- WBS3 in R3m, No. 160: the study of doping limits (r2SCAN+rVV10, against HSE06's band edges) p-type doping limit above the valence-band top -1.64 eV, n-type doping limit below the conduction-band bottom -0.66 eV
- ScPt3 in R-3m, No. 166: DFT-r2SCAN net moment 0.00 μB per atom
- Lu2Hf3Ta2O14 in C2/m: DFT-r2SCAN density 8.90 g/cm³, energy above competing phases 196 meV/atom, cohesive energy 7.41 eV/atom
- PbCd14Te16 in P-42m, (001) surface: r2SCAN+rVV10 surface energy 0.30 J/m²
- Pd3Se in Cmcm, No. 63: DFT-r2SCAN bulk modulus 112 GPa
- SrSn(PO4)2 in C2/c, No. 15: r2SCAN+U, at the ground state's structure estimated depth of Ce³⁺'s 5d level below the conduction band 0.42 eV
- Sr2Si3O8 in P-1, No. 2: DFT-HSE06 theoretical band gap 5.97 eV
- Ba2ZnSF4 in Amm2, No. 38: DFT-HSE06 theoretical band gap 4.44 eV